Calculations on NaSmS$_2$ (P4/mmm, No. 123) (biaxially strained by -2.4% in the (001) plane, cell otherwise fixed) with DFT-PBE yield a total magnetic moment per atom of 1.25 μ_B/atom. Calculations on cobalt (Fm$\bar{3}$m, No. 225) (+1.5% strain along the [111] axis, no transverse cell relaxation) with PW91 yield a total magnetic moment per atom of 1.66 μ_B/atom. Experimentally, unstrained Co (fcc, Fm-3m) has a saturation moment per atom of 1.7 μB (bulk phase value). With revTPSS, we obtain for Ba$_2$TiRuO$_6$ (Pmm2, No. 25) a total magnetic moment per atom of 0.07 μ_B/atom. With PBE+U, we obtain for Sr4TiCr2O10 (Imm2) a total magnetic moment per atom of 0.23 μ_B/atom.